rev-vdW-DF2 gives the reaction Si2H6* → 2 SiH3* on Mo(110) precovered with 8.0 O per nm² (1.12 nm² cell) (remark: this method missed its lab check on clean surfaces' barriers; the layer rearranges into a higher form than its reference, and a lower one may exist) an ETS relative to the gas-phase reactant of -1.77 eV.

rev-vdW-DF2 gives the reaction Ru(dmbd)(CO)3* → Ru(CO)3* + dmbd* on Ru(0001) (dmbd: 2,3-dimethylbutadiene) (remark: this method missed its lab check; the path may rise further; only an estimate, as no saddle converged) an ETS relative to the gas-phase reactant of -2.50 eV.